Calculated properties

the reaction MoOF4* → MoF4* + O* on Mo(110) precovered with 14.3 Zn per nm², 1.12 nm² cell
functional: harmonic transition-state theory on optB88-vdW//rev-vdW-DF2
remark: the same calculation in rev-vdW-DF2 missed its lab check on clean surfaces' barriers; DFT didn't follow the whole path; may be too fast, as any rise to the separated fragments isn't counted
log10 of the forward rate constant in s⁻¹ (200 °C): -5.1
log10 of the forward rate constant in s⁻¹ (300 °C): -2.0
log10 of the forward rate constant in s⁻¹ (400 °C): 0.1
log10 of the reaction probability per collision from the gas (300 °C): -6.2

the reaction CH3CH(CH3)OH* → CH3C(CH3)OH* + H* on Rh(111) precovered with 1.3 hfac per nm², 1.57 nm² cell, hfac: hexafluoroacetylacetonate
functional: harmonic transition-state theory on RPBE//rev-vdW-DF2
remark: may be too fast, as any rise to the separated fragments isn't counted
log10 of the forward rate constant in s⁻¹ (200 °C): 1.8
log10 of the forward rate constant in s⁻¹ (300 °C): 3.8
log10 of the forward rate constant in s⁻¹ (400 °C): 5.3

reaction Ru(Me-amd)2(CO)2* → Ru(Me-amd)(CO)2* + Me-amd* on Ru(0001) precovered with 7.5 O per nm², 1.59 nm² cell, Me-amd: N,N'-dimethylacetamidinate
functional: harmonic transition-state theory on RPBE//rev-vdW-DF2
remark: the barrier may be far too high, as the path may not begin at the reactant's lowest pose; may be too fast, as any rise to the separated fragments isn't counted; the reactant is unbound in this method, so this means little
log10 of the forward rate constant in s⁻¹ (200 °C): 4.3
log10 of the forward rate constant in s⁻¹ (300 °C): 6.2
log10 of the forward rate constant in s⁻¹ (400 °C): 7.5

CF2C(O)CC(CF3)O* → CF3C(O)CC(CF)O* + F* step on a θ-CuAl2(101) slab with mixed Al/Cu termination
functional: harmonic transition-state theory on optB88-vdW//rev-vdW-DF2
remark: the same calculation in rev-vdW-DF2 missed its lab check on barriers; the surface itself rearranges
log10 of the forward rate constant in s⁻¹ (200 °C): 7.4
log10 of the forward rate constant in s⁻¹ (300 °C): 8.4
log10 of the forward rate constant in s⁻¹ (400 °C): 9.0
log10 of the backward rate constant in s⁻¹ (300 °C, per site at unit coverages): -5.8

the reaction MoF5* + H* → MoF4* + HF* on Si-terminated tetragonal MoSi2(112) precovered with 7.3 H per nm², 1.24 nm² cell
functional: harmonic transition-state theory on r²SCAN+rVV10//rev-vdW-DF2
remark: the same calculation in rev-vdW-DF2 missed its lab check on clean surfaces' barriers; the surface itself rearranges; the layer rearranges into a higher form than its reference, and a lower one may exist; the path may rise further; only an estimate, as no saddle converged; may be too fast, as any rise to the separated fragments isn't counted; further bonds break past the saddle
log10 of the forward rate constant in s⁻¹ (200 °C, per site at unit coverages): -9.7
log10 of the forward rate constant in s⁻¹ (300 °C, per site at unit coverages): -5.7
log10 of the forward rate constant in s⁻¹ (400 °C, per site at unit coverages): -2.8

the reaction SiI2OCH(CH3)2* → SiIOCH(CH3)2* + I* on Si-terminated C49-TiSi2(021) (axes a < c < b)
functional: harmonic transition-state theory on optB88-vdW//rev-vdW-DF2
remark: the same calculation in rev-vdW-DF2 missed its lab check on barriers; the saddle is mainly another motion than the bond's breaking
log10 of the forward rate constant in s⁻¹ (200 °C): 10.7
log10 of the forward rate constant in s⁻¹ (300 °C): 10.9
log10 of the forward rate constant in s⁻¹ (400 °C): 11.1
log10 of the backward rate constant in s⁻¹ (300 °C, per site at unit coverages): 5.3

reaction (Cp)* → cyclo[CCHCHCHCH]* + H* on Al-terminated D023-ZrAl3(110)
functional: harmonic transition-state theory on RPBE//rev-vdW-DF2
log10 of the forward rate constant in s⁻¹ (200 °C): -0.5
log10 of the forward rate constant in s⁻¹ (300 °C): 1.8
log10 of the forward rate constant in s⁻¹ (400 °C): 3.4
log10 of the backward rate constant in s⁻¹ (300 °C, per site at unit coverages): 3.4

the reaction SiH3N(CH3)2* → SiH2N(CH3)2* + H* on Si-terminated Mo3Si(110) precovered with 8.9 Cl per nm², 1.35 nm² cell
functional: harmonic transition-state theory on r²SCAN+rVV10//rev-vdW-DF2
remark: the same calculation in rev-vdW-DF2 missed its lab check on clean surfaces' barriers; the layer rearranges into a higher form than its reference, and a lower one may exist; may be too fast, as any rise to the separated fragments isn't counted
log10 of the forward rate constant in s⁻¹ (200 °C): -6.5
log10 of the forward rate constant in s⁻¹ (300 °C): -3.4
log10 of the forward rate constant in s⁻¹ (400 °C): -1.3
log10 of the reaction probability per collision from the gas (300 °C, if the layer doesn't block it): -15.5

reaction Al(N(CH3)2)2I* → Al(N(CH3)2)I* + N(CH3)2* on Al/Cu-terminated η2-CuAl(001) (axes b < c < a)
functional: harmonic transition-state theory on RPBE//rev-vdW-DF2
remark: the barrier may be too low, as DFT didn't follow the whole path
log10 of the forward rate constant in s⁻¹ (200 °C): 4.1
log10 of the forward rate constant in s⁻¹ (300 °C): 5.8
log10 of the forward rate constant in s⁻¹ (400 °C): 7.0
log10 of the backward rate constant in s⁻¹ (300 °C, per site at unit coverages): 5.9
log10 of the reaction probability per collision from the gas (300 °C): -1.2

dissociation of adsorbed Hf(NH2)Br4 into adsorbed Hf(NH2)Br3 and Br on the Hf/N-terminated HfN(100) surface
functional: harmonic transition-state theory on r²SCAN+rVV10//rev-vdW-DF2
remark: the same calculation in rev-vdW-DF2 missed its lab check on barriers
log10 of the forward rate constant in s⁻¹ (200 °C): 7.2
log10 of the forward rate constant in s⁻¹ (300 °C): 8.1
log10 of the forward rate constant in s⁻¹ (400 °C): 8.8
log10 of the backward rate constant in s⁻¹ (300 °C, per site at unit coverages): 1.9

the reaction Ta(CH3)3(NH2)Cl2* → Ta(CH3)3Cl2* + NH2* on N-terminated ε-TaN(10-11)
functional: harmonic transition-state theory on r²SCAN+rVV10//rev-vdW-DF2
remark: the same calculation in rev-vdW-DF2 missed its lab check on barriers; a bond is so stretched that an adsorbate may be little more than its pieces; a pose with a barely broken bond is lower; the barrier may be too low, as DFT didn't follow the whole path
log10 of the forward rate constant in s⁻¹ (200 °C): 11.9
log10 of the forward rate constant in s⁻¹ (300 °C): 12.1
log10 of the forward rate constant in s⁻¹ (400 °C): 12.3

CH3C(O)CHC(CH2)O* + O* -> CH2C(O)CHC(CH2)O* + OH* on Ir (100)
functional: harmonic transition-state theory on optB88-vdW//rev-vdW-DF2
remark: the same calculation in rev-vdW-DF2 missed its lab check on barriers
log10 of the forward rate constant in s⁻¹ (200 °C, per site at unit coverages): 5.1
log10 of the forward rate constant in s⁻¹ (300 °C, per site at unit coverages): 6.5
log10 of the forward rate constant in s⁻¹ (400 °C, per site at unit coverages): 7.6
log10 of the backward rate constant in s⁻¹ (300 °C, per site at unit coverages): 2.6

the reaction SiH3CH3* → SiH2CH3* + H* on Ni/Si-terminated NiSi(111) precovered with 1.3 iPr-amd per nm², 1.54 nm² cell, iPr-amd: N,N'-diisopropylacetamidinate
functional: harmonic transition-state theory on RPBE//rev-vdW-DF2
remark: an adsorbed state may be short-lived; only an estimate, as no saddle converged; the reactant is unbound in this method, so this means little
log10 of the forward rate constant in s⁻¹ (200 °C): 3.7
log10 of the forward rate constant in s⁻¹ (300 °C): 5.1
log10 of the forward rate constant in s⁻¹ (400 °C): 6.1

fragmentation CH2CH(a) → CH2(a) + CH(a) on (210)-oriented HfSi with silicon termination (axis convention b < c < a)
functional: harmonic transition-state theory on rev-vdW-DF2
remark: this method missed its lab check on barriers
log10 of the forward rate constant in s⁻¹ (200 °C): -3.4
log10 of the forward rate constant in s⁻¹ (300 °C): -0.4
log10 of the forward rate constant in s⁻¹ (400 °C): 1.6
log10 of the backward rate constant in s⁻¹ (300 °C, per site at unit coverages): -1.3

reaction of adsorbed Ni(tmeda)Cl2 with adsorbed AlH3 to give adsorbed Ni(tmeda)Cl and adsorbed AlH3Cl on Al-terminated Ni2Al3(10-11), tmeda: tetramethylethylenediamine
functional: harmonic transition-state theory on rev-vdW-DF2
remark: this method missed its lab check on barriers; an earlier saddle may be higher
log10 of the forward rate constant in s⁻¹ (200 °C, per site at unit coverages): 6.3
log10 of the forward rate constant in s⁻¹ (300 °C, per site at unit coverages): 7.5
log10 of the forward rate constant in s⁻¹ (400 °C, per site at unit coverages): 8.3
log10 of the backward rate constant in s⁻¹ (300 °C, per site at unit coverages): 4.2

the reaction CH2N(CH2)CH2* → CH2N(CH)CH2* + H* on Pt(111)
functional: harmonic transition-state theory on RPBE//rev-vdW-DF2
log10 of the forward rate constant in s⁻¹ (200 °C): -3.8
log10 of the forward rate constant in s⁻¹ (300 °C): -0.9
log10 of the forward rate constant in s⁻¹ (400 °C): 1.2
log10 of the backward rate constant in s⁻¹ (300 °C, per site at unit coverages): 6.7

surface reaction of adsorbed H2O with adsorbed I, giving adsorbed HI and OH, on the mixed Sc/Si-terminated (010) face of ScSi with axes ordered c < a < b
functional: harmonic transition-state theory on r²SCAN+rVV10//rev-vdW-DF2
remark: the same calculation in rev-vdW-DF2 missed its lab check on barriers
log10 of the forward rate constant in s⁻¹ (200 °C, per site at unit coverages): -0.3
log10 of the forward rate constant in s⁻¹ (300 °C, per site at unit coverages): 1.8
log10 of the forward rate constant in s⁻¹ (400 °C, per site at unit coverages): 3.2
log10 of the backward rate constant in s⁻¹ (300 °C, per site at unit coverages): 12.2

reaction Al(EtCp)Cl* → AlCl* + (EtCp)* on Al/Ru-terminated RuAl(110)
functional: harmonic transition-state theory on optB88-vdW//rev-vdW-DF2
remark: the same calculation in rev-vdW-DF2 missed its lab check on barriers; an adsorbate's ring lies on the surface, and has nearly left its metal
log10 of the forward rate constant in s⁻¹ (200 °C): 11.7
log10 of the forward rate constant in s⁻¹ (300 °C): 11.9
log10 of the forward rate constant in s⁻¹ (400 °C): 12.0

WOCl4* + Si* → WOCl3* + SiCl* on Si-terminated tetragonal WSi2(112) with a Si precoverage of 14.5 per nm², slab area 1.24 × 10⁻¹⁴ cm² per cell
functional: harmonic transition-state theory on rev-vdW-DF2
remark: this method missed its lab check on clean surfaces' barriers; the surface itself rearranges; the layer rearranges into a lower form than its reference; the search may have missed a lower arrangement of the layer; only an estimate, as no saddle converged
log10 of the forward rate constant in s⁻¹ (200 °C, per site at unit coverages): 4.5
log10 of the forward rate constant in s⁻¹ (300 °C, per site at unit coverages): 6.1
log10 of the forward rate constant in s⁻¹ (400 °C, per site at unit coverages): 7.2
log10 of the backward rate constant in s⁻¹ (300 °C, per site at unit coverages): -3.6